compound, case, theory, COM distance from the sheet midplane [Å], lateral center-of-mass offset from the defect center [Å], acute angle between the molecule's axis and the sheet's normal [degrees], q_Bader(molecule) [e], shortest distance from the molecule's H to the sheet's H [Å], minimum H(molecule)–B(membrane) separation [Å]
one H2 molecule on free-standing monolayer h-BN with a four-atom hole (one N and its three neighbours) whose 6 rim atoms each carry one H, at the equilibrium physisorption geometry, r²SCAN+rVV10, 2.15, 1.22, 53, 0.00, 2.42, 2.99